Calculated properties

[HSE06] MgSi2O5(001) surface (space group Cmcm), 4.8 Å film: ionization energy = 8.22 eV
[HISS] ordered Hf0.6Ti0.4S2 (space group C2/m), two-dimensional structure, 1 layer: ionization energy = 7.16 eV
[rev-vdW-DF2] ZrTi2Sn2Se10 (space group C2/m), two-dimensional structure, 2 layers: ionization energy = 5.70 eV
[WC] BaAl2Te4 (space group P4/nbm), (101) surface, 5.2 Å film: ionization energy = 4.85 eV
[N12-SX] ordered In0.25Al0.75P0.75As0.25(010) surface (space group Cm), 4.0 Å film: ionization energy = 6.20 eV
[LDA] Ga4AlSb5 (space group I-4m2), (100) surface, 6.5 Å film: ionization energy = 4.84 eV
[r²SCAN] ordered CaAuAs0.5Sb0.5(11-20) surface (space group P3m1), 9.0 Å film: ionization energy = 4.43 eV
[r²SCAN+rVV10] NiV2F12 (space group P-1), two-dimensional structure, 2 layers: ionization energy = 8.40 eV